Calculated properties

## orthorhombic La10NiSi5 in Fmm2, no. 42
r²SCAN results
Si 3p orbital occupancy per atom: 2.9
centre of gravity of the occupied Si 3p states with respect to the Fermi energy: -1.97 eV

## SrYAu2 in P4/mmm
r²SCAN results
Y 4d orbital occupancy per atom: 2.3
centre of gravity of the occupied Y 4d states with respect to the Fermi energy: -2.63 eV
Au 5d orbital occupancy per atom: 9.7
centre of gravity of the occupied Au 5d states with respect to the Fermi energy: -4.86 eV

## monoclinic Ca4RhZn in C2/c, no. 15
r²SCAN results
Rh 4d orbital occupancy per atom: 9.0
centre of gravity of the occupied Rh 4d states with respect to the Fermi energy: -1.94 eV
Zn 3d orbital occupancy per atom: 10
centre of gravity of the occupied Zn 3d states with respect to the Fermi energy: -7.28 eV

## tetragonal SrRhGa in P4/nmm, no. 129
r²SCAN results
Rh 4d orbital occupancy per atom: 8.5
centre of gravity of the occupied Rh 4d states with respect to the Fermi energy: -2.53 eV
Ga 4s orbital occupancy per atom: 1.4
centre of gravity of the occupied Ga 4s states with respect to the Fermi energy: -6.55 eV
Ga 4p orbital occupancy per atom: 2.5
centre of gravity of the occupied Ga 4p states with respect to the Fermi energy: -2.42 eV

## triclinic MgSb2O2(PO4)2 in P1, no. 1
r²SCAN results
O 2p orbital occupancy per atom: 5.1
VBM-referenced center of mass of the occupied O 2p partial DOS: -3.43 eV

## V(SO4)F3 in Pbcn
r²SCAN+rVV10 results
F 2p orbital occupancy per atom: 5.4
VBM-referenced center of mass of the occupied F 2p partial DOS: -4.06 eV

## La3SeS2 in Immm
r²SCAN+rVV10 results
La 5d orbital occupancy per atom: 2.1
La 4f orbital occupancy per atom: 0.2
centre of gravity of the occupied La 4f states with respect to the Fermi energy: -2.37 eV
Se 4p orbital occupancy per atom: 4.4
centre of gravity of the occupied Se 4p states with respect to the Fermi energy: -4.44 eV
S 3p orbital occupancy per atom: 4.5

## PbCd2O4 in Pbam
r²SCAN results
O 2p orbital occupancy per atom: 5.1
VBM-referenced center of mass of the occupied O 2p partial DOS: -1.97 eV

## orthorhombic MgPd6Cu5 in Immm, no. 71
r²SCAN results
Pd 4d orbital occupancy per atom: 9.5
centre of gravity of the occupied Pd 4d states with respect to the Fermi energy: -2.59 eV
Cu 3d orbital occupancy per atom: 9.8
centre of gravity of the occupied Cu 3d states with respect to the Fermi energy: -2.04 eV

## monoclinic KBS4O14 in Cc, no. 9
r²SCAN results
O 2p orbital occupancy per atom: 4.8
VBM-referenced center of mass of the occupied O 2p partial DOS: -2.83 eV

## orthorhombic MgCu2Zn3 in Cmcm, no. 63
r²SCAN results
Cu 3d orbital occupancy per atom: 9.8
centre of gravity of the occupied Cu 3d states with respect to the Fermi energy: -3.54 eV
Zn 3d orbital occupancy per atom: 10
centre of gravity of the occupied Zn 3d states with respect to the Fermi energy: -7.59 eV

## tetragonal Zr2Pt9Sn in P4/mmm, no. 123
r²SCAN results
Sn 5p orbital occupancy per atom: 2.5
centre of gravity of the occupied Sn 5p states with respect to the Fermi energy: -5.35 eV